Calculated properties

hydroxylated (101) face of α-cristobalite SiO<sub>2</sub> with 4.9 OH nm⁻² present as single silanols, band of the bend of CH bonded to two C and Hf (mixed with the C-C stretch of CH bonded to two C and Hf; the highest in wavenumber of 6 such; 2 modes per cell) at the reacting site after the step O-Hf(C5H5)(NMe2)2* → O-HfH(C5H5)(NMe2)* + MeN=CH2 (earlier: HfCp(NMe2)3 binds at O-H and loses NMe2 as HNMe2), 1.6 nm² cell
functional: r2SCAN+rVV10
remark: the product may have lower forms
weight of the assigned motion in the band: 56 %